Q: What does r²SCAN give for FeCoB in Pnma, orthorhombic?
A: The log moment slope with log volume is 0.76 and the hydrostatic bulk modulus is 244 GPa.

Task: estimate the r²SCAN result for La2Co2Sn in C2/c.
Answer: log moment slope with log volume 1.76 and hydrostatic bulk modulus 58.1 GPa

Task: estimate the r²SCAN result for La₂Ni₃IrSn₄ in P4̄m2, tetragonal.
Answer: log moment slope with log volume 2.78 and hydrostatic bulk modulus 106 GPa

Q: What does r²SCAN give for Ca11Re4O24 in I41?
A: The log moment slope with log volume is 0.12 and the hydrostatic bulk modulus is 92.0 GPa.

Q: What does r²SCAN give for LaNi₃Si in P4mm, tetragonal?
A: The log moment slope with log volume is 3.90 and the hydrostatic bulk modulus is 120 GPa.

Q: What does r²SCAN give for TiFeGa in P-62m?
A: The log moment slope with log volume is 1.50 and the hydrostatic bulk modulus is 125 GPa.

Task: estimate the r²SCAN result for YbCo₄P₁₂ in Im3̄, cubic.
Answer: log moment slope with log volume 15.9 and hydrostatic bulk modulus 148 GPa

Task: estimate the r²SCAN result for Sr₂InZrO₆ in P2₁/c, monoclinic.
Answer: log moment slope with log volume 0.24 and hydrostatic bulk modulus 133 GPa

Q: What does r²SCAN give for NiRh₄ZnGa₂ in P4/mmm, tetragonal?
A: The log moment slope with log volume is 0.86 and the hydrostatic bulk modulus is 214 GPa.

Q: What does r²SCAN give for V₁₂Fe₃Ni in Pmmm, orthorhombic?
A: The log moment slope with log volume is 8.51 and the hydrostatic bulk modulus is 175 GPa.

Q: What does r²SCAN give for Sc₂FeIn₈ in P4/mmm, tetragonal?
A: The log moment slope with log volume is 0.85 and the hydrostatic bulk modulus is 66.2 GPa.

Task: estimate the r²SCAN result for Ta₂CrRu₅B₂ in P4/mbm, tetragonal.
Answer: log moment slope with log volume 2.67 and hydrostatic bulk modulus 285 GPa

Q: What does r²SCAN give for TiCo₆Sn₆ in P6/mmm, hexagonal?
A: The log moment slope with log volume is 0.97 and the hydrostatic bulk modulus is 130 GPa.

Q: What does r²SCAN give for SrCo₂Ga₂ in I4/mmm, tetragonal?
A: The log moment slope with log volume is 1.47 and the hydrostatic bulk modulus is 54.1 GPa.

Task: estimate the r²SCAN result for Mn₂FeB₂ in P4/mbm, tetragonal.
Answer: log moment slope with log volume 1.13 and hydrostatic bulk modulus 226 GPa

Task: estimate the r²SCAN result for HfZrMn4 in P63mc.
Answer: log moment slope with log volume 1.30 and hydrostatic bulk modulus 89.0 GPa

Task: estimate the r²SCAN result for VNi₈ in I4/mmm, tetragonal.
Answer: log moment slope with log volume 2.46 and hydrostatic bulk modulus 225 GPa

Q: What does r²SCAN give for Ca₈La in I4/mmm, tetragonal?
A: The log moment slope with log volume is 0.47 and the hydrostatic bulk modulus is 18.6 GPa.

Q: What does r²SCAN give for Zr₃Mn₄Si₄ in Immm, orthorhombic?
A: The log moment slope with log volume is 1.40 and the hydrostatic bulk modulus is 123 GPa.

Task: estimate the r²SCAN result for Ni₄As₃SeS₄ in R3, rhombohedral.
Answer: log moment slope with log volume 3.52 and hydrostatic bulk modulus 99.3 GPa

Q: What does r²SCAN give for Ba₅Sr₄Ca₃ in P1̄, triclinic?
A: The log moment slope with log volume is 0.26 and the hydrostatic bulk modulus is 10.8 GPa.

Task: estimate the r²SCAN result for B2 YIr.
Answer: log moment slope with log volume 4.76 and hydrostatic bulk modulus 138 GPa

Q: What does r²SCAN give for YMnRuGe₂ in I4̄m2, tetragonal?
A: The log moment slope with log volume is 0.86 and the hydrostatic bulk modulus is 126 GPa.

Q: What does r²SCAN give for La₄SiO₂ in Cmcm, orthorhombic?
A: The log moment slope with log volume is 0.39 and the hydrostatic bulk modulus is 80.8 GPa.

Q: What does r²SCAN give for MgCr₄S₈ in R3m, rhombohedral?
A: The log moment slope with log volume is 0.53 and the hydrostatic bulk modulus is 60.2 GPa.

Q: What does r²SCAN give for Sc₁₂Co₆Si in Im3̄, cubic?
A: The log moment slope with log volume is 4.64 and the hydrostatic bulk modulus is 79.9 GPa.

Task: estimate the r²SCAN result for EuPd₂P₂ in I4/mmm, tetragonal.
Answer: log moment slope with log volume 0.03 and hydrostatic bulk modulus 120 GPa

Task: estimate the r²SCAN result for Zr₃Mn in Cmcm, orthorhombic.
Answer: log moment slope with log volume 1.12 and hydrostatic bulk modulus 88.0 GPa

Q: What does r²SCAN give for ZrCo₆Ga₆ in Immm, orthorhombic?
A: The log moment slope with log volume is 0.79 and the hydrostatic bulk modulus is 151 GPa.

Task: estimate the r²SCAN result for La₂Mn₃ZnGe₄ in P4̄m2, tetragonal.
Answer: log moment slope with log volume 0.52 and hydrostatic bulk modulus 79.3 GPa

Task: estimate the r²SCAN result for Sc₄Rh in I4/m, tetragonal.
Answer: log moment slope with log volume -0.07 and hydrostatic bulk modulus 69.0 GPa

Task: estimate the r²SCAN result for Sc4AgIn3 in P4/mmm.
Answer: log moment slope with log volume 0.38 and hydrostatic bulk modulus 74.6 GPa